formula & symmetry & system & functional & result \\
\hline
PdNb2S6 & C2/m & P substituting for S (site 1 of 3), 1 in 18 & DFT (LDA) & near-Fermi-level density of states (DOS, window half-width ≈ 0.4 eV) 0.227 states/eV per atom \\
A15 Mo3Ge & Pm-3n & Sb substituting for Ge, 1 in 8 & DFT-PBEsol & near-Fermi-level density of states (DOS, window half-width ≈ 0.4 eV) 0.513 states/eV per atom \\
PtRh$_{2}$Ru & I4/mmm & Zn on the Pt site, 12.5% Zn & DFT-HSE06 & near-Fermi-level density of states (DOS, window half-width ≈ 0.4 eV) 0.769 states/eV per atom \\
Mo$_{3}$TaSi$_{2}$Ge$_{6}$ & Pm & - & MVS & near-Fermi-level density of states (DOS, window half-width ≈ 0.4 eV) 0.199 states/eV per atom \\
Au$_{4}$HfMg$_{3}$ & P4/mmm & Ag on the Mg site (site 1 of 2), 1 in 12 & r2SCAN+rVV10 & near-Fermi-level density of states (DOS, window half-width ≈ 0.4 eV) 0.432 states/eV per atom \\
Ru$_{2}$CsAs$_{2}$ & I4/mmm & - & DFT-HSE06 & near-Fermi-level density of states (DOS, window half-width ≈ 0.4 eV) 0.411 states/eV per atom; VRH shear modulus G 19.07 GPa; Young's modulus E in the Hill approximation 49.48 GPa; elastic stiffness coefficient c$_{11}$ 63.98 GPa; elastic stiffness coefficient c$_{12}$ 55.05 GPa; elastic stiffness coefficient c$_{13}$ 25.36 GPa \\
rock-salt InAs & Fm-3m & W substituting for In, 1 in 16 & DFT-r2SCAN & near-Fermi-level density of states (DOS, window half-width ≈ 0.4 eV) 0.409 states/eV per atom \\
GaMo$_{2}$C MAX phase & P6$_{3}$/mmc & Ag on the Mo site, 6.25% Ag & BEEF-vdW & near-Fermi-level density of states (DOS, window half-width ≈ 0.4 eV) 0.562 states/eV per atom \\